PET-MAD-S 1.6 (machine-learned potential) predicts that K2MgZrSe3S in Pm has an enthalpy of formation of -1.62 eV/atom.
v2-sregTM gives Mg3MoN3 in Cmcm an average DOS within approximately ±0.4 eV of the Fermi level of 0.142 states/eV per atom.
GGA-PBEsol predicts that Ba2NiO4 in I4/mmm has an average DOS within approximately ±0.4 eV of the Fermi level of 0.985 states/eV per atom, a VRH shear modulus G of 47.95 GPa, an E_Hill of 124.5 GPa, a single-crystal elastic constant C11 of 181.5 GPa, a single-crystal elastic constant C12 of 85.29 GPa and a single-crystal elastic constant C13 of 58.14 GPa.
r2SCAN meta-GGA predicts that ScSbS3 in C2/m has a mh* (harmonic average over directions) of 0.726 mₑ.
BEEF-vdW gives a neutral Cd-site vacancy in Pb2CdSe2Te in P-3m1 (24-atom cell, from the pure elements) a formation energy E_f of 1.95 eV.
GGA-PBEsol gives Ge at the Pd position in L12 VPd3 (1 in 24) (remark: doubtful) a substitution energy E_sub of -0.19 eV.
r²SCAN+D4 gives neutral Au on the La site in LaAuS2 in Pmma (32-atom cell, from the pure elements) (remark: doubtful: it includes the strain energy of another functional's geometry) a formation energy E_f of 8.01 eV.
r2SCAN meta-GGA predicts that Sb at the Te position in stannite Cu2HgSiTe4 (1 in 16) has a substitution energy E_sub of 0.75 eV.